First-principles data

When HfNiGe (No. 62) is calculated with r2SCANh, the formation energy is -0.80 eV/atom. When Cd2BeTe3 (No. 36) is calculated with HSE06, the theoretical least direct gap is 2.31 eV and the theoretical band gap with spin-orbit coupling is 2.02 eV.